Calculated properties

a-HfO2 (F coverage: 6.7 nm⁻²), reaction Hf(NMe2)4 → Hf(NMe2)3* + NMe2* (Hf(NMe2)4 = tetrakis(dimethylamido)hafnium), 1.19 nm² cell, gas at 10 Pa / transition-state theory on HSE06-D3(BJ)//r²SCAN+rVV10 (remark: r2SCAN+rVV10 missed its lab check on sticking probabilities; a lower path may exist; one patch of a glass that a learned potential made; the saddle may be that of another motion; the slab has a lower form) / Arrhenius activation energy of the reaction from the adsorbed state (250 °C) 1.28 eV / log10 of the rate constant of the reaction from the adsorbed state in s⁻¹ (250 °C) 3.1 / log10 of the reverse rate constant in s⁻¹ (250 °C) -0.5 / log10 of the forward rate per site in s⁻¹, ignoring the reverse reaction (250 °C) 3.0